DFT results

| Formula | System | Method | Remark | Et − Ev (+1/0), a-La₂O₃ [eV] |
|---|---|---|---|---|
| V_O–H complex near the a-La₂O₃/a-SiO₂ interface | 1.8 Å into the amorphous La2O3 from interface 1 | r²SCAN | one site in one model; the glass itself may hold the carrier; the same calculation in HSE06 missed its lab check | 3.37 |